DFT results

cubic perovskite lead hafnate, pressure: 12 GPa | PBEsol | unit-cell parameter a: 4.045 Å | crystallographic density D_x: 10.88 g/cm³ | nearest-neighbor distance averaged over all atoms: 2.190 Å | minimum distance from O to its nearest neighbors: 2.022 Å | largest O–ligand distance in the first coordination shell: 2.022 Å | ΔV/V_0: -5.692 %
ordered InSb0.75P0.25 (space group P-43m) | r²SCAN | unit-cell parameter a: 6.392 Å | crystallographic density D_x: 5.439 g/cm³ | nearest-neighbor distance averaged over all atoms: 2.697 Å
SnSiGeO6 (space group P1), (010) in-plane biaxial strain of +1.6% | PBEsol | unit-cell parameter a: 4.972 Å | unit cell dimension b: 5.139 Å | c-axis lattice parameter: 5.864 Å | crystallographic density D_x: 3.978 g/cm³ | nearest-neighbor distance averaged over all atoms: 1.708 Å | minimum distance from Sn to its nearest neighbors: 1.944 Å
KCo2Hg9 (space group P6/mmm), -2% axial strain in the [1-100] direction | PBE | unit-cell parameter a: 8.983 Å | c-axis lattice parameter: 4.246 Å | crystallographic density D_x: 10.81 g/cm³ | nearest-neighbor distance averaged over all atoms: 2.867 Å | minimum distance from Co to its nearest neighbors: 2.610 Å | largest Co–ligand distance in the first coordination shell: 2.945 Å
hexagonal cadmium selenide, -1.5% axial strain in the [0001] direction | PBEsol | unit-cell parameter a: 4.316 Å | c-axis lattice parameter: 6.908 Å | crystallographic density D_x: 5.703 g/cm³ | nearest-neighbor distance averaged over all atoms: 2.626 Å | minimum distance from Se to its nearest neighbors: 2.626 Å | largest Se–ligand distance in the first coordination shell: 2.626 Å [lab value: unstrained CdSe (P63mc): density 5.66 g/cm³; unstrained CdSe (hexagonal, P63mc): a = 4.3, c = 7.02 Å (single crystal)]
ZnGe2SnO5 (space group P3m1) | rVV10 | unit-cell parameter a: 3.243 Å | crystallographic density D_x: 5.010 g/cm³ | nearest-neighbor distance averaged over all atoms: 2.053 Å
GeSi3O8 (space group C2/m), -1% biaxial strain in the (010) plane | r²SCAN | unit-cell parameter a: 8.382 Å | unit cell dimension b: 5.484 Å | c-axis lattice parameter: 4.202 Å | crystallographic density D_x: 4.898 g/cm³ | nearest-neighbor distance averaged over all atoms: 1.776 Å | minimum distance from Ge to its nearest neighbors: 1.857 Å
Pt3NiGeSi3 (space group Pm), pressure: 5 GPa | PBEsol | unit-cell parameter a: 5.445 Å | unit cell dimension b: 3.538 Å | c-axis lattice parameter: 5.855 Å | crystallographic density D_x: 11.79 g/cm³ | nearest-neighbor distance averaged over all atoms: 2.367 Å | minimum distance from Ni to its nearest neighbors: 2.343 Å
K2Fe2Zn4O7 (space group P42/mnm) | PBE+U | unit-cell parameter a: 11.01 Å | c-axis lattice parameter: 3.402 Å
TiWN (space group Cm) | r²SCAN | unit-cell parameter a: 5.121 Å | unit cell dimension b: 8.887 Å | c-axis lattice parameter: 4.778 Å | crystallographic density D_x: 11.26 g/cm³ | nearest-neighbor distance averaged over all atoms: 2.077 Å | interaxial angle β in the conventional cell: 90.24 °
CaHfCo5Ni5 (space group Cmm2), -3.6% axial strain in the [010] direction | LDA | unit-cell parameter a: 4.766 Å | unit cell dimension b: 7.817 Å | c-axis lattice parameter: 7.764 Å | crystallographic density D_x: 9.262 g/cm³ | nearest-neighbor distance averaged over all atoms: 2.353 Å | minimum distance from Hf to its nearest neighbors: 2.537 Å
Cd3F2Br2Cl2 (space group Fmmm), -0.5% axial strain in the [001] direction | PBE | unit-cell parameter a: 8.624 Å | unit cell dimension b: 10.82 Å | c-axis lattice parameter: 11.52 Å | crystallographic density D_x: 3.744 g/cm³ | nearest-neighbor distance averaged over all atoms: 2.408 Å | minimum distance from F to its nearest neighbors: 2.156 Å
calcium fluoride (CaF2) (space group Fm-3m) | PBEsol | unit-cell parameter a: 5.425 Å | crystallographic density D_x: 3.248 g/cm³ | nearest-neighbor distance averaged over all atoms: 2.349 Å [lab value: a = 5.451 Å, density 3.1792 g/cm³ (fluorite, X-ray)]
Ni5AgIn6 (space group Pmmm) | PBE | unit-cell parameter a: 4.427 Å | unit cell dimension b: 5.480 Å | c-axis lattice parameter: 9.172 Å | crystallographic density D_x: 8.135 g/cm³ | nearest-neighbor distance averaged over all atoms: 2.651 Å | minimum distance from Ni to its nearest neighbors: 2.601 Å
Ge2SiN4 (space group Pm) | PBEsol | unit-cell parameter a: 7.903 Å | unit cell dimension b: 3.026 Å | c-axis lattice parameter: 7.913 Å | crystallographic density D_x: 4.640 g/cm³ | nearest-neighbor distance averaged over all atoms: 1.785 Å | interaxial angle β in the conventional cell: 119.8 °
ordered Cd0.5Hg0.5S (space group P-4m2) | PBEsol | unit-cell parameter a: 4.151 Å | c-axis lattice parameter: 5.841 Å | crystallographic density D_x: 6.223 g/cm³ | nearest-neighbor distance averaged over all atoms: 2.532 Å | minimum distance from Cd to its nearest neighbors: 2.527 Å | largest Cd–ligand distance in the first coordination shell: 2.527 Å